First-principles data

SnZrSr₂O₆ (No. 225) by r²SCAN → volume per atom 13.8 Å3/atom
Y2CuGa2 (P4/mbm) by r²SCAN → lightness (L*) 75, CIE a* 6, CIELAB b* (+ yellow, − blue) 4, chroma C* 7
Zn₁₇MgSr (No. 160) by r²SCAN → average Bader charge of Sr 1.27 e, average Bader charge of Mg 1.58 e, average Bader charge of Zn -0.17 e
Pt₂Ba₆Br₃Cl (No. 12) by r2SCAN+rVV10 → chlorine 3p occupation number per atom 5.8, centroid of the occupied Cl 3p PDOS (E_F = 0) -6.76 eV